Calculated properties

[TM] VHfTaC3 in No. 156, neutral Hf vacancy (Vac_Hf) (site 1 of 2), 48 atoms per supercell, pure elements as reference (remark: doubtful: it includes the strain energy of another functional's geometry): E_f = 6.79 eV
[MACE-MPA-0 (machine-learned potential)] Cu2MnSiSe4 in No. 121, neutral Li interstitial (Li_i), 32 atoms per supercell, pure elements as reference: E_f = -0.81 eV
[r2SCAN meta-GGA] ordered Sn0.1875Ge0.1875Si0.625 in No. 8, neutral interstitial Sn (Sn_i), 32 atoms per supercell, pure elements as reference: E_f = 3.56 eV
[HSE06 hybrid DFT] Sc2ZrAl6 in P6/mmm, neutral Al-on-Zr antisite, 54-atom cell, from the pure elements (remark: doubtful: it includes the strain energy of another functional's geometry): E_f = 1.70 eV
[MACE-MPA-0 (machine-learned potential)] ordered Sr0.5Ca0.5UO4 in No. 10, neutral O vacancy (V_O) (site 3 of 4), 24 atoms per supercell, pure elements as reference: E_f = 1.87 eV
[SevenNet-0 (machine-learned potential)] Ti2TaRh3 in No. 123, neutral Ta on the Rh site (Ta_Rh) (next to 4 Rh, 4 Ta and 4 Ti), 24 atoms per supercell, pure elements as reference: E_f = 1.18 eV
[r2SCAN meta-GGA] BaYSe2F in No. 123, neutral O interstitial (O_i), 30 atoms per supercell, pure elements as reference: E_f = -1.40 eV
[DFT-LDA] tetragonal YOCl in P4/nmm, neutral Li interstitial, 24-atom cell, from the pure elements (remark: doubtful: it includes the strain energy of another functional's geometry): E_f = 1.81 eV
[HSE06 hybrid DFT] tantala in No. 65, neutral Au interstitial (Au_i), 28 atoms per supercell, pure elements as reference (remark: doubtful: it includes the strain energy of another functional's geometry): E_f = 3.97 eV
[PET-MAD-S 1.6+D3(BJ) (machine-learned potential)] ordered In0.25Ga0.75Sb in No. 6, neutral Sb on the In site (Sb_In), 32 atoms per supercell, pure elements as reference: E_f = 1.50 eV
[HSE06+D3(BJ)] HfTa2Pt2S10 in No. 2, neutral interstitial Hf (Hf_i), 30 atoms per supercell, pure elements as reference (remark: doubtful: it includes the strain energy of another functional's geometry): E_f = -3.48 eV
[DFT-LDA] magnesium hafnate in No. 148, neutral Hf on the Mg site (Hf_Mg), 40 atoms per supercell, pure elements as reference (remark: doubtful: it includes the strain energy of another functional's geometry): E_f = 1.81 eV
[HSE06 hybrid DFT] YAg6Al4 in No. 187, neutral H interstitial (H_i), 33 atoms per supercell, pure elements as reference (remark: doubtful: it includes the strain energy of another functional's geometry): E_f = 0.49 eV
[HSE06 hybrid DFT] Sc5Sn2Sb in I4/mcm, neutral Sb-on-Sn antisite, 32-atom cell, from the pure elements (remark: doubtful: it includes the strain energy of another functional's geometry): E_f = -0.53 eV
[SevenNet-0 (machine-learned potential)] Sr3Ca5 in R-3m, neutral Sr vacancy (next to 3 Ca and 9 Sr), 32-atom cell, Ca-rich: E_f = 0.46 eV
[GAM] ScIn4GaN6 in No. 143, neutral In vacancy (V_In) (site 1 of 2), 36 atoms per supercell, pure elements as reference (remark: doubtful: it includes the strain energy of another functional's geometry): E_f = 5.23 eV